Simulation summary

compound  space group  case  method  remark  result  measured
SnGe4  Imma  +1.2% biaxial strain in the (100) plane  r2SCAN  -  D(E) averaged from about 0.2 eV below to about 0.2 eV above E<sub>F</sub> 0.042 states/eV per atom; energy relative to the unstrained structure 2.966 meV per atom; ⟨σ<sub>∥</sub>⟩ (tension positive) 1.547 GPa  -
Mg3La3CuAu2Zn3  Imm2  -  PBEsol  -  v<sub>L</sub> (polycrystal) 3.610 km s⁻¹; transverse wave speed c<sub>T</sub> in a polycrystalline solid 1.724 km s⁻¹; Debye temperature from elastic constants 208.4 K  -
Co4 Fe3 Ge1  P4/mmm  at 2 GPa  rev-vdW-DF2  -  D(E) averaged from about 0.2 eV below to about 0.2 eV above E<sub>F</sub> 0.847 states/eV per atom; spin polarisation near the Fermi level -56.55 %; maximum local spin moment 2.771 μB  -
ordered KLiSe<sub>0.5</sub>Te<sub>0.5</sub>  P4mm  +1.2% uniaxial deformation along [110]  LDA  -  ε(0) 8.4  -
Al4P3Sb  Amm2  -  PBEsol  -  a 3.982 Å; unit-cell edge length b 7.980 Å; lattice constant c 11.27 Å; volumetric mass density 2.991 g/cm^3; mean distance to the closest neighbouring atom 2.404 Å; shortest Sb–neighbor distance in the first coordination shell 2.556 Å  -
Al2 Ru1 Ti1  F-43m  -  PET-OMAD-S (machine-learned potential)  -  bulk elastic modulus 154 GPa  -
Al4 As4 Ga1 In1 P2  Cm  -  PBEsol  -  ε(0) 12.4  -
In1 Re1  P6/mmm  using the MnIn cell parameters  SCAN+rVV10  -  theoretical E<sub>g</sub> 0.00 eV  -
ordered LuI<sub>0.5</sub>Cl<sub>0.5</sub>Br<sub>2</sub>  P1  using the In<sub>2</sub>IClBr<sub>4</sub> cell parameters  HSE06+D3(BJ)  -  frequency of the lowest Γ-point optical mode (negative values denote imaginary frequencies) 44.54 cm⁻¹  -
Ga1 O4 Sb1  F-43m  -  PBEsol  -  theoretical lowest direct bandgap 1.918 eV  -
Be1 Cd2 O3  Imm2  -  optB86b-vdW  -  cell volume per atom 12.6 A^3/atom  -
Ga1 Se1  C2/m  -  r²SCAN+rVV10  -  formation energy from the elements -0.66 eV per atom  Ga1 Se1 (phase not stated): formation enthalpy -161.2 kJ/mol
AlNbO4  F-43m  at 4 GPa  rMGGAC  -  theoretical lowest direct bandgap 5.991 eV  -
Al1 B2 N3  Cm  -2% uniaxial deformation along [100]  r²SCAN+rVV10  -  frequency of the lowest Γ-point optical mode (negative values denote imaginary frequencies) 154.7 cm⁻¹; mean κ<sub>lat</sub> (T = 300 K) 206.7 W/m·K; mean κ<sub>lat</sub> of the monoisotopic crystal at T = 300 K 217.1 W/m·K  -
Al1 Ca1 In1 S4  Cmcm  -  r²SCAN+rVV10  -  effective mass of electrons 0.29 m_e  -
Ca4 N4 Sn1  P-1  -  PBEsol  -  bulk elastic modulus 90 GPa  -
Cd1 Pb2 S3  Immm  -  HSE06  -  formation energy from the elements -0.58 eV per atom  -
Cd1 Pb3 Se4  C2/m  under biaxial strain of -2.25% in the (010) plane  SevenNet-0 (machine-learned potential)  -  cell volume per atom 27.8 A^3/atom  -
Ti2V2C3  I4/mmm  -  r2SCAN  -  ab-plane electron-phonon resistivity at 300 K 35.01 micro-ohm cm; c-axis ρ<sub>e</sub>-ph at 300 K 51.26 micro-ohm cm; electron-phonon coupling constant λ 0.701; electronic mean free path ℓ at 300 K 2.608 nm  -
Hf1 S6 Sn2  R-3  at 1.5 GPa  r²SCAN+rVV10  -  cell volume per atom 22.0 A^3/atom  -
Cd6S5Se  C2/m  -  LDA  doubtful: it includes the strain energy of another functional's geometry  formation energy from the elements -0.56 eV per atom  -
Cu2 Rh1 Sc1  I4/mmm  -  PBEsol  -  theoretical E<sub>g</sub> 0.00 eV  -
B3 In1 N4  P-43m  at 3 GPa  PBEsol  -  frequency of the lowest Γ-point optical mode (negative values denote imaginary frequencies) 272.1 cm⁻¹; mean κ<sub>lat</sub> (T = 300 K) 18.72 W/m·K; mean κ<sub>lat</sub> of the monoisotopic crystal at T = 300 K 18.91 W/m·K  -
Al5AsSb4  I-4m2  -  r²SCAN0  -  theoretical E<sub>g</sub> 2.37 eV  -
Al4 N3 P1  P3m1  at 9 GPa  MACE-MPA-0 (machine-learned potential)  -  frequency of the lowest Γ-point optical mode (negative values denote imaginary frequencies) 91.44 cm⁻¹  -
LaYMo2N6  Amm2  -  r2SCAN  -  frequency of the lowest Γ-point optical mode (negative values denote imaginary frequencies) 85.81 cm⁻¹; mean high-frequency relative permittivity 8.485; long-wavelength index of refraction (isotropic average) 2.913  -
ScCuSe2  Pnma  -  PBEsol  -  transverse wave speed c<sub>T</sub> in a polycrystalline solid 2.502 km s⁻¹; Debye temperature from elastic constants 306.2 K  -
Pd3Ge  I4/mcm  -  PBEsol  doubtful  ab-plane electron-phonon resistivity at 300 K 24.01 micro-ohm cm; c-axis ρ<sub>e</sub>-ph at 300 K 33.76 micro-ohm cm; electron-phonon coupling constant λ 0.115; electronic mean free path ℓ at 300 K 22.55 nm  -
ordered In<sub>2</sub>S<sub>2</sub>Te<sub>0.5</sub>Se<sub>0.5</sub>  Imm2  -  LDA  -  mixing energy relative to In<sub>2</sub>S<sub>2</sub>Te and In<sub>2</sub>S<sub>2</sub>Se in the I41md structure 0.959 meV per atom; frequency of the highest optical mode at Γ in the computed cell 346.7 cm⁻¹  -
Mo2 Nb1 V1  F-43m  -  PBEsol  -  D(E) averaged from about 0.2 eV below to about 0.2 eV above E<sub>F</sub> 0.715 states/eV per atom; mean Fermi speed 6.416 10⁵ m/s; G<sub>Hill</sub> 82.92 GPa; polycrystalline Young's modulus (Hill) 222.7 GPa; elastic stiffness c11 406.1 GPa; elastic stiffness c12 151.8 GPa  -
Cu1 Si1 Sr1  P4/nmm  using the SrIrSi cell parameters  HSE06  -  theoretical E<sub>g</sub> 0.00 eV  -
Au2 Ti1  I4/mmm  -  r²SCAN+rVV10  -  formation energy from the elements -0.49 eV per atom  -